HSE06 ΔSCF on r2SCAN+rVV10 geometries predicts that a C atom (in C8H19MoN2S; bonded to 3 H and C; one of 6 alike) of the adsorbed product of the step O-Mo(NtBu)2(NMe2)* + H2S → O-Mo(NtBu)2(SH)* + HNMe2 (earlier: Mo(NtBu)2(NMe2)2 binds at O-H and loses NMe2 as HNMe2) on α-cristobalite SiO2(101) with 4.9 single silanols per nm² (coverage 0.61 per nm²) (remark: not checked against measurements; the product may have lower forms) has a core-level C 1s binding-energy shift (relative to C bonded to 3 H and C in gaseous Mo(NtBu)2(NMe2)2) of 0.16 eV.
RPBE//r2SCAN+rVV10 predicts that the reaction HCl(g) → HCl(surface, split or whole) on Si<sub>0.5</sub>Ge<sub>0.5</sub>(100)-(2×1), each dimer atom carrying one H, after 3.3 HCl per nm² have adsorbed (surface unit cell of 1.23 nm²) (remark: r2SCAN+rVV10 missed its lab check on metals; a rebuilt layer, which a real surface needn't reach; one random arrangement of the alloy) has a mean energy of reaction for building up this coverage from zero of -0.42 eV and a coverage-averaged reaction energy, 2.4 nm⁻² → this coverage of -0.02 eV.